baddeleyite (O2Zr), Cl at the O position complexed with F at the O position, charge -1, spin 1/2, on the O site with 3 Zr at a mean 2.09 Å and the O site with 3 Zr at a mean 2.09 Å, about C1 symmetry, nucleus: Zr with 7 O at 2.06 to 2.26 Å, 3.19 Å from the atom with the most spin by r²SCAN on HSE06 geometries (remark: hardly checked against measurements for such a metal; this charge is never the stable one; much of the isotropic part may be the PAW potential's error; the isotropic part is numerically unsure by about 3 MHz; the orbital term is left out, and may be large; the isotropic part lacks core polarization; in a test radical the isotropic part was over 25% off the all-electron value) => isotropic ⁹¹Zr HFCC 22.6 MHz